Calculated properties

Calculations on the reaction Ru(chd)(CO)* → Ru(chd)* + CO* on Ru(0001) (chd: 1,3-cyclohexadiene) with optB88-vdW//rev-vdW-DF2 (remark: the same calculation in rev-vdW-DF2 missed its lab check) yield an ETS − EIS, with the adsorbed reactant as initial state of 0.29 eV.